Computed values

crystal; system; method; remark; result
gaseous MoBr(CO)2; name: bromodicarbonylmolybdenum; B2GP-PLYP-D3(BJ)//ωB97X-D3(BJ); "not checked against measurements; a ground state's spin is unsure"; "vertical ionization potential 8.47 eV; IE_ad 7.78 eV; E(neutral) − E(anion) with both at the neutral equilibrium geometry 2.34 eV; AEA 2.74 eV"
gaseous YS; name: yttrium monosulfide; ωB97M-V//ωB97X-D3(BJ); not checked against measurements; "vertical ionization potential 6.27 eV; IE_ad 6.24 eV; E(neutral) − E(anion) with both at the neutral equilibrium geometry 1.65 eV; AEA 1.72 eV; vertical detachment energy (VDE) of the anion 1.74 eV"
gaseous GaH3(NH3); name: amminetrihydridogallium; ωB97M-V//ωB97X-D3(BJ); not checked against measurements; "vertical ionization potential 10.02 eV; adiabatic ionisation energy (cation relaxes to weakly associated fragments) 8.55 eV"
gaseous NbCl5(AsH3); name: (arsine)pentachloroniobium; ωB97M-V//ωB97X-D3(BJ); not checked against measurements; "vertical ionization potential 10.31 eV; E(neutral) − E(anion) with both at the neutral equilibrium geometry 2.86 eV; AEA 3.27 eV; vertical detachment energy (VDE) of the anion 3.53 eV"
gaseous InI2; name: indium diiodide; ωB97M-V//ωB97X-D3(BJ); not checked against measurements; "vertical ionization potential 8.10 eV; IE_ad 7.39 eV; AEA 3.29 eV"
gaseous SeS; name: selenium monosulfide; r2SCAN-D4//ωB97X-D3(BJ); not checked against measurements; "vertical ionization potential 9.31 eV; IE_ad 9.28 eV; E(neutral) − E(anion) with both at the neutral equilibrium geometry 1.51 eV; vertical detachment energy (VDE) of the anion 1.78 eV"
gaseous AsH2Ph; name: phenylarsine; ωB97M-V//ωB97X-D3(BJ); not checked against measurements; "vertical ionization potential 9.15 eV; IE_ad 8.46 eV"
gaseous Fe(allyl)2; name: bis(allyl)iron; r2SCAN-D4//ωB97X-D3(BJ); not checked against measurements; "vertical ionization potential 7.20 eV; adiabatic ionization energy (rearranged cation) 6.78 eV"